According to PBE0-D3(BJ)//ωB97X-D3(BJ), gaseous Ag(MeCp) (name: (methylcyclopentadienyl)silver) (remark: not checked against measurements) has an IE_ad of 6.83 eV.
At the ωB97M-V//ωB97X-D3(BJ) level, gaseous Co(iPr-amd)2 (name: bis(N,N'-diisopropylacetamidinato)cobalt) (remark: not checked against measurements) shows an IE_ad of 6.62 eV.
At the ωB97M-V//ωB97X-D3(BJ) level, gaseous P(NEt2)2 (name: bis(diethylamido)phosphorus) (remark: not checked against measurements) shows an IE_ad of 5.21 eV.